DFT results

Calculations on the vacancy-Cl pair (V$_\text{O}$–Cl$_\text{O}$) in m-zirconium dioxide (in its lowest form at each charge) with DD-r2SCAN (remark: not checked against measurements) yield a relaxation volume in charge state +3 with the Fermi level at the valence band maximum of 8.4 Å3, a relaxation volume of the defect with charge +3, electron chemical potential at the CBM of 9.3 Å3, a linear strain dependence of the formation energy under in-plane biaxial tension on (001), defect charge +3, Fermi level pinned at the valence band edge of -111 meV/% and a strain derivative of the defect formation energy under uniaxial tension along [100], charge state +3, Fermi level at the VBM of -9 meV/%.
Calculations on a substitutional Hf impurity at the Co site (Hf$_\text{Co}$) in fluorite-type cobalt disilicide (No. 225) with RPBE (remark: not checked against measurements) yield a relaxation volume ΔV$_{rel}$ of 17.0 Å3, a lowest (most negative or least positive) strain derivative of the formation energy among defect orientations, (001) biaxial tension of -415 meV/%, a biaxial strain coefficient of the defect formation energy ((001) plane, tensile positive), highest value over all orientations of 4 meV/%, a strain sensitivity of the defect formation energy under [100] uniaxial tensile stress, signed minimum over orientations of -128 meV/% and a highest slope of formation energy vs. tensile strain among defect orientations, uniaxial stress along [100] of 130 meV/%.
Calculations on the vacancy-C pair (V$_\text{O}$–C$_\text{O}$) in o-hafnia (No. 29) (in its lowest form at each charge) with DD-r2SCAN (remark: not checked against measurements) yield a relaxation volume in charge state -2 with the Fermi level at the valence band maximum of 6.2 Å3, a relaxation volume of the defect with charge -2, electron chemical potential at the CBM of 2.5 Å3, a linear strain dependence of the formation energy under in-plane biaxial tension on (001), defect charge -2, Fermi level pinned at the valence band edge of -152 meV/% and a strain derivative of the defect formation energy under uniaxial tension along [100], charge state -2, Fermi level at the VBM of 0 meV/%.
With DD-r2SCAN, we obtain for Zr on La's site in hexagonal La2O3 (P-3m1) (in its lowest form at each charge) (remark: not checked against measurements) a relaxation volume in charge state +1 with the Fermi level at the valence band maximum of -9.5 Å3, a relaxation volume of the defect with charge +1, electron chemical potential at the CBM of -9.0 Å3, a linear strain dependence of the formation energy under in-plane biaxial tension on (001), defect charge +1, Fermi level pinned at the valence band edge of 127 meV/%, a minimum ∂E$_{form}$/∂ε over orientations, uniaxial tension along [100] with lateral relaxation, charge state +1, Fermi level at E$_{v}$ of 4 meV/% and a formation energy change per unit tensile strain under [100] uniaxial stress, highest value over orientations, q = +1, E$_{F}$ at the valence band maximum of 65 meV/%.
With r²SCAN, we obtain for C on N's site next to interstitial H in β-Si3N4 (P63/m) (in its lowest form at each charge) (remark: not checked against measurements) an Ω$_{rel}$ at q = 0 of 4.3 Å3, a dE_f/dε for biaxial strain in the (001) plane, tension positive, q = 0 of -97 meV/%, a rate of change of the formation energy with uniaxial-stress tensile strain along [100], q = 0, lowest value over orientations of -70 meV/% and a strain sensitivity of the defect formation energy under [100] uniaxial tensile stress, signed maximum over orientations (q = 0) of 23 meV/%.
Calculations on a substitutional Cd impurity at the Si site (Cd$_\text{Si}$) in zinc-blende SiGe (an ordered alloy, in its lowest form at each charge) with HSE06 (remark: not checked against measurements) yield a relaxation volume in charge state -1 with the Fermi level at the valence band maximum of 11.7 Å3, a relaxation volume of the defect with charge -1, electron chemical potential at the CBM of 14.5 Å3, a linear strain dependence of the formation energy under in-plane biaxial tension on (001), defect charge -1, Fermi level pinned at the valence band edge of -80 meV/%, a minimum ∂E$_{form}$/∂ε over orientations, uniaxial tension along [110] with lateral relaxation, charge state -1, Fermi level at E$_{v}$ of -64 meV/% and a formation energy change per unit tensile strain under [110] uniaxial stress, highest value over orientations, q = -1, E$_{F}$ at the valence band maximum of -13 meV/%.
With PBEsol, we obtain for interstitial H (H$_\text{i}$) in alpha-quartz silicon dioxide (No. 154) (in the lowest form on its migration path) (remark: a rival form or path lies close; not checked against measurements) a relaxation volume in charge state -1 with the Fermi level at the valence band maximum of 17.1 Å3 and a relaxation volume of the defect with charge -1, electron chemical potential at the CBM of 4.6 Å3.
With r²SCAN, we obtain for a substitutional Zr impurity (Zr$_\text{W}$) in tungsten (remark: the same calculation in PBEsol missed its lab check) a relaxation volume ΔV$_{rel}$ of 4.2 Å3, a biaxial strain coefficient of the formation energy, (110) plane, tensile strain positive of -100 meV/% and a strain derivative of the defect formation energy under uniaxial tension along [100] of -39 meV/%.
With HSE06, we obtain for the H-Ga pair (H$_\text{i}$–Ga$_\text{In}$) in bixbyite indium(III) oxide (in its lowest form at each charge) (remark: not checked against measurements) a relaxation volume in charge state +1 with the Fermi level at the valence band maximum of -4.1 Å3, a relaxation volume of the defect with charge +1, electron chemical potential at the CBM of 1.8 Å3, a min. slope of formation energy vs. (001) biaxial tensile strain across orientational variants of the defect, q = +1, E$_{F}$ = VBM of 23 meV/%, an upper bound over defect orientations of the formation energy change per unit tensile biaxial strain in the (001) plane, charge +1, Fermi level at VBM of 69 meV/%, a minimum ∂E$_{form}$/∂ε over orientations, uniaxial tension along [110] with lateral relaxation, charge state +1, Fermi level at E$_{v}$ of -2 meV/% and a formation energy change per unit tensile strain under [110] uniaxial stress, highest value over orientations, q = +1, E$_{F}$ at the valence band maximum of 39 meV/%.
With RPBE, we obtain for a substitutional Sb impurity at the Ti site (Sb$_\text{Ti}$) in B1 titanium monocarbide (remark: not checked against measurements) a relaxation volume ΔV$_{rel}$ of 6.3 Å3, a biaxial strain coefficient of the formation energy, (001) plane, tensile strain positive of -142 meV/% and a strain derivative of the defect formation energy under uniaxial tension along [100] of -57 meV/%.
With HSE06, we obtain for C on Si's site next to interstitial H in 4H-SiC (P63mc) (in its lowest form at each charge) (remark: not checked against measurements) a relaxation volume in charge state +1 with the Fermi level at the valence band maximum of -3.6 Å3, a relaxation volume of the defect with charge +1, electron chemical potential at the CBM of -3.3 Å3, a linear strain dependence of the formation energy under in-plane biaxial tension on (001), defect charge +1, Fermi level pinned at the valence band edge of -6 meV/%, a minimum ∂E$_{form}$/∂ε over orientations, uniaxial tension along [100] with lateral relaxation, charge state +1, Fermi level at E$_{v}$ of -54 meV/% and a formation energy change per unit tensile strain under [100] uniaxial stress, highest value over orientations, q = +1, E$_{F}$ at the valence band maximum of 102 meV/%.
Calculations on the vacancy-C pair (V$_\text{O}$–C$_\text{O}$) in β-gallium(III) oxide (in its lowest form at each charge) with DD-r2SCAN (remark: not checked against measurements) yield an Ω$_{rel}$ at q = 0 of 9.9 Å3, a dE_f/dε for biaxial strain in the (001) plane, tension positive, q = 0 of -178 meV/% and a dE_f/dε (uniaxial stress ∥ [100], tensile ε > 0, q = 0) of -72 meV/%.
With r²SCAN, we obtain for an Au-vacancy complex (V$_\text{Ti}$–Au$_\text{Ti}$) in α-titanium (in the lowest form on its migration path) (remark: a rival form or path lies close; the same calculation in PBEsol missed its lab check) a relaxation volume ΔV$_{rel}$ of -7.1 Å3.
Calculations on B trapped at a vacancy of Si in WSi2 (I4/mmm) (B next to 5 Si and 5 W) with r²SCAN (remark: rough, from a coarse k-mesh) yield a relaxation volume ΔV$_{rel}$ of -4.9 Å3.
Calculations on C on As's site next to interstitial H in zinc-blende AlAs (F-43m) (in its lowest form at each charge) with DD-r2SCAN (remark: not checked against measurements) yield an Ω$_{rel}$ at q = 0 of -13.5 Å3, a dE_f/dε for biaxial strain in the (001) plane, tension positive, q = 0 of 69 meV/%, a rate of change of the formation energy with uniaxial-stress tensile strain along [110], q = 0, lowest value over orientations of 9 meV/% and a strain sensitivity of the defect formation energy under [110] uniaxial tensile stress, signed maximum over orientations (q = 0) of 59 meV/%.
With HSE06, we obtain for the vacancy-O pair (V$_\text{Al}$–O$_\text{N}$) in aluminum nitride (in its lowest form at each charge) (remark: not checked against measurements) a relaxation volume in charge state -1 with the Fermi level at the valence band maximum of 2.9 Å3, a relaxation volume of the defect with charge -1, electron chemical potential at the CBM of -4.1 Å3, a linear strain dependence of the formation energy under in-plane biaxial tension on (001), defect charge -1, Fermi level pinned at the valence band edge of -178 meV/%, a minimum ∂E$_{form}$/∂ε over orientations, uniaxial tension along [100] with lateral relaxation, charge state -1, Fermi level at E$_{v}$ of -81 meV/% and a formation energy change per unit tensile strain under [100] uniaxial stress, highest value over orientations, q = -1, E$_{F}$ at the valence band maximum of -35 meV/%.
With r²SCAN, we obtain for N on O's site in cubic Y2O3 (Ia-3) (in its lowest form at each charge) (remark: not checked against measurements) an Ω$_{rel}$ at q = 0 of 2.8 Å3.
Calculations on a substitutional Sb impurity at the Zn site (Sb$_\text{Zn}$) in zinc(II) oxide (in its lowest form at each charge) with HSE06 (remark: not checked against measurements) yield a relaxation volume in charge state +3 with the Fermi level at the valence band maximum of 19.8 Å3, a relaxation volume of the defect with charge +3, electron chemical potential at the CBM of 27.6 Å3, a linear strain dependence of the formation energy under in-plane biaxial tension on (001), defect charge +3, Fermi level pinned at the valence band edge of -289 meV/% and a strain derivative of the defect formation energy under uniaxial tension along [100], charge state +3, Fermi level at the VBM of -82 meV/%.
With r²SCAN, we obtain for a substitutional In impurity at the Al site (In$_\text{Al}$) in nickel monoaluminide (No. 221) a relaxation volume in a 216-site supercell of 7.5 Å3, a separation between the defect atom and its nearest Ni neighbour of 2.58 Å and a Q$_{Bader}$(In), defect atom of 0.19 e.
Calculations on Ge on Sc's site at the coherent twin boundary on (111) in Al3Sc (Pm-3m) (a mirror twin) with r2SCAN (VASP) yield a relaxation volume far from the fault of 1.6 Å3.
Calculations on a Pd-vacancy complex (V$_\text{Ir}$–Pd$_\text{Ir}$) in iridium (in the lowest form on its migration path) with r²SCAN (remark: the same calculation in PBEsol missed its lab check) yield a relaxation volume ΔV$_{rel}$ of -4.7 Å3.
With r²SCAN, we obtain for a substitutional Ga impurity at the Si site (Ga$_\text{Si}$) in fluorite-type nickel disilicide (remark: not checked against measurements) a relaxation volume ΔV$_{rel}$ of 0.9 Å3, a biaxial strain coefficient of the formation energy, (001) plane, tensile strain positive of -6 meV/% and a strain derivative of the defect formation energy under uniaxial tension along [100] of -2 meV/%.
Calculations on one O atom captured by the N monovacancy in tantalum mononitride (No. 187) (O next to 6 Ta and 8 N) with r²SCAN (remark: rough, from a coarse k-mesh) yield a relaxation volume ΔV$_{rel}$ of 0.3 Å3.
With DD-r2SCAN, we obtain for a substitutional Ag impurity at the Ge site (Ag$_\text{Ge}$) in rutile germania (in its lowest form at each charge) (remark: not checked against measurements) a relaxation volume in charge state +1 with the Fermi level at the valence band maximum of 4.9 Å3, a relaxation volume of the defect with charge +1, electron chemical potential at the CBM of 13.2 Å3, a linear strain dependence of the formation energy under in-plane biaxial tension on (001), defect charge +1, Fermi level pinned at the valence band edge of -68 meV/% and a strain derivative of the defect formation energy under uniaxial tension along [100], charge state +1, Fermi level at the VBM of -18 meV/%.
With HSE06, we obtain for interstitial Cu in diamond cubic Si (Fd-3m) (in the lowest form on its migration path) (remark: the same calculation in r2SCAN missed its lab check) a relaxation volume in charge state +1 with the Fermi level at the valence band maximum of 6.3 Å3 and a relaxation volume of the defect with charge +1, electron chemical potential at the CBM of 3.4 Å3.
With r2SCAN (VASP), we obtain for Cd on Ag's site at the intrinsic stacking fault on (111) in Ag (Fm-3m) a relaxation volume far from the fault of 2.7 Å3.
Calculations on interstitial Cu in alpha-Al2O3 (R-3c) (in its lowest form at each charge) with HSE06 (remark: not checked against measurements) yield a relaxation volume in charge state +2 with the Fermi level at the valence band maximum of 12.0 Å3 and a relaxation volume of the defect with charge +2, electron chemical potential at the CBM of 28.4 Å3.
With HSE06, we obtain for the O-As pair (O$_\text{As}$–As$_\text{Ga}$) in gallium(III) arsenide (in its lowest form at each charge) a relaxation volume in charge state -1 with the Fermi level at the valence band maximum of -14.0 Å3, a relaxation volume of the defect with charge -1, electron chemical potential at the CBM of -32.9 Å3, a min. slope of formation energy vs. (001) biaxial tensile strain across orientational variants of the defect, q = -1, E$_{F}$ = VBM of 13 meV/%, an upper bound over defect orientations of the formation energy change per unit tensile biaxial strain in the (001) plane, charge -1, Fermi level at VBM of 192 meV/%, a minimum ∂E$_{form}$/∂ε over orientations, uniaxial tension along [110] with lateral relaxation, charge state -1, Fermi level at E$_{v}$ of -21 meV/% and a formation energy change per unit tensile strain under [110] uniaxial stress, highest value over orientations, q = -1, E$_{F}$ at the valence band maximum of 145 meV/%.
Calculations on a substitutional Ge impurity at the P site (Ge$_\text{P}$) in gallium(III) phosphide (in its lowest form at each charge) with r²SCAN (remark: not checked against measurements) yield a relaxation volume in charge state -1 with the Fermi level at the valence band maximum of 5.5 Å3, a relaxation volume of the defect with charge -1, electron chemical potential at the CBM of 8.6 Å3, a linear strain dependence of the formation energy under in-plane biaxial tension on (001), defect charge -1, Fermi level pinned at the valence band edge of -35 meV/% and a strain derivative of the defect formation energy under uniaxial tension along [110], charge state -1, Fermi level at the VBM of -17 meV/%.
With RPBE, we obtain for a substitutional Ru impurity at the Cu site (Ru$_\text{Cu}$) in θ-copper dialuminide (No. 140) (remark: not checked against measurements) a relaxation volume ΔV$_{rel}$ of 2.9 Å3, a biaxial strain coefficient of the formation energy, (001) plane, tensile strain positive of -30 meV/% and a strain derivative of the defect formation energy under uniaxial tension along [100] of -10 meV/%.
With DD-r2SCAN, we obtain for a substitutional Li impurity at the Ga site (Li$_\text{Ga}$) in gallium(III) nitride (in its lowest form at each charge) (remark: not checked against measurements) a relaxation volume in charge state -2 with the Fermi level at the valence band maximum of 1.7 Å3, a relaxation volume of the defect with charge -2, electron chemical potential at the CBM of -10.3 Å3, a linear strain dependence of the formation energy under in-plane biaxial tension on (001), defect charge -2, Fermi level pinned at the valence band edge of 10 meV/% and a strain derivative of the defect formation energy under uniaxial tension along [100], charge state -2, Fermi level at the VBM of 3 meV/%.
Calculations on a native Al interstitial (Al$_\text{i}$) in Ni$_{2}$Al$_{3}$ (No. 164) (in an open site, not as a dumbbell, lowest such form found) with r²SCAN yield a relaxation volume in a 135-site supercell of 7.1 Å3 and a Q$_{Bader}$(Al_i) of 0.88 e.